ZrNiGa (P-62m) / r2SCAN+rVV10 / density: 7.89 g/cm³ / energy above competing phases: -48 meV/atom / cohesive energy: 5.34 eV/atom / states at Fermi level: 0.29 per eV per atom
Ca$_{2}$OTe (P4/nmm, No. 129) / r2SCAN+rVV10 / density: 4.11 g/cm³ / energy above competing phases: 27 meV/atom / cohesive energy: 5.02 eV/atom
OsAl (Pm-3m, No. 221), (221) face / r2SCAN+rVV10 / work function: 5.0 eV
La$_{6}$Au$_{2}$N (P2$_{1}$/c, No. 14), neutral vacancy on the nitrogen sublattice / r2SCAN meta-GGA / change of the net moment by a vacancy: -2.01 μB
Rb$_{2}$CdO$_{2}$ (Pbcn, No. 60) / r2SCAN meta-GGA / density: 4.94 g/cm³ / energy above competing phases: -23 meV/atom / cohesive energy: 2.90 eV/atom
MgHgZn$_{2}$S$_{4}$ (I-42m, No. 121) / r2SCAN meta-GGA / bulk modulus: 68 GPa
MnZnGe (P4/nmm, No. 129) / r2SCAN meta-GGA / density: 6.87 g/cm³ / energy above competing phases: 39 meV/atom / cohesive energy: 2.93 eV/atom / states at Fermi level: 0.48 per eV per atom
chalcopyrite AgGaS$_{2}$ (I-42d, No. 122) / GGA-PBEsol / shear modulus: 22 GPa / Young's modulus: 60 GPa; vs measured: shear modulus = 19 GPa, Young's modulus = 52 GPa
In2S3 (R-3c), neutral In vacancy, In-rich / r2SCAN meta-GGA / defect formation energy: 4.6 eV
ε-Cu$_{3}$Sn (Pmmn, No. 59), temperature: 800 / PET-MAD, by classical dynamics at 300 K / linear thermal expansion at 300 K in dynamics under a universal potential: 22.2 10⁻⁶/K
tetragonal BaTiO3 (P4mm), (210) surface / r2SCAN meta-GGA / ionization energy: 5.6 eV
AuAsO$_{4}$ (C2/c, No. 15) / r2SCAN meta-GGA / volume: 15 Å³/atom
orthorhombic BeSiN$_{2}$ (Pna2$_{1}$, No. 33) / r2SCAN meta-GGA / density: 3.24 g/cm³ / energy above competing phases: -145 meV/atom / cohesive energy: 5.90 eV/atom; vs measured: density = 3.24 g/cm³ (298 K, X-ray)
Mg$_{16}$In$_{7}$SbP$_{8}$N$_{32}$ (Cm, No. 8) / r2SCANh / calculated band gap with spin-orbit coupling: 1.87 eV / density: 4.39 g/cm³ / energy above competing phases: 52 meV/atom
SrUO$_{4}$ (R-3m, No. 166), (01-12) face / r2SCAN meta-GGA / adsorption energy of NH3 on a metal or metalloid ion: -0.62 eV
B8 MgTe / DD-r2SCANH with spin-orbit coupling / calculated band gap: 1.7 eV; vs measured: MgTe (zincblende, F-43m): band gap = 3.4 eV (direct, low temperature)